Within r2SCAN meta-GGA, CrLuSe<sub>3</sub> in Cmcm, no. 63 is found to have an energy separation between spin-up and spin-down conduction band minima of 0.17 eV. Cr<sub>3</sub>CaCs<sub>4</sub>Br<sub>12</sub> in Im-3, no. 204 was studied in r2SCAN meta-GGA, where its energy separation between spin-up and spin-down conduction band minima equals 2.12 eV. Within r²SCAN+rVV10, O1-CoO2 in P-3m1 is found to have an energy separation between spin-up and spin-down conduction band minima of 0.00 eV. Within r²SCAN+rVV10, FeCrBr6 in Fdd2 is found to have an energy separation between spin-up and spin-down conduction band minima of 2.08 eV. MnCs<sub>2</sub>S<sub>2</sub> in Ibam, no. 72 was studied in r²SCAN+rVV10, where its energy separation between spin-up and spin-down conduction band minima equals 0.00 eV. CoMnSe2 in I-42d was studied in r2SCAN meta-GGA, where its energy separation between spin-up and spin-down conduction band minima equals 0.74 eV. Within r2SCAN meta-GGA, LiCrSe2 in Fd-3m is found to have an energy separation between spin-up and spin-down conduction band minima of 0.47 eV. Within r²SCAN+rVV10, CrCs<sub>2</sub>Cl<sub>4</sub> in Cmce, no. 64 is found to have an energy separation between spin-up and spin-down conduction band minima of 1.53 eV. V2F5 in C2/c was studied in r²SCAN+U, where its energy separation between spin-up and spin-down conduction band minima equals 1.56 eV. Ta2VS6 in Cm was studied in r²SCAN+rVV10, where its energy separation between spin-up and spin-down conduction band minima equals 0.00 eV. FeMnSe<sub>2</sub> in I-42d, no. 122 was studied in r2SCAN meta-GGA, where its energy separation between spin-up and spin-down conduction band minima equals 0.40 eV. K2CrBr4 in P4/mmm was studied in r²SCAN+rVV10, where its energy separation between spin-up and spin-down conduction band minima equals 0.00 eV. Mn5Fe2S8 in C2 was studied in r²SCAN+rVV10, where its energy separation between spin-up and spin-down conduction band minima equals 0.71 eV. Within r²SCAN+U, Li7Fe9O16 in P-1 is found to have an energy separation between spin-up and spin-down conduction band minima of 2.86 eV. Within r²SCAN+rVV10, joegoldsteinite (Cr<sub>2</sub>MnS<sub>4</sub>) is found to have an energy separation between spin-up and spin-down conduction band minima of 0.13 eV. CrYS<sub>3</sub> in Pnma, no. 62 was studied in r²SCAN+rVV10, where its energy separation between spin-up and spin-down conduction band minima equals 0.00 eV. Within r²SCAN+rVV10, Fe<sub>2</sub>Mn<sub>5</sub>Se<sub>8</sub> in I-4m2, no. 119 is found to have an energy separation between spin-up and spin-down conduction band minima of 0.91 eV. Within r2SCAN meta-GGA, Cr<sub>2</sub>MgSe<sub>4</sub> in Fd-3m, no. 227 is found to have an energy separation between spin-up and spin-down conduction band minima of 0.59 eV. Within r²SCAN+rVV10, CrSeI in F-43m, no. 216 is found to have an energy separation between spin-up and spin-down conduction band minima of 0.81 eV.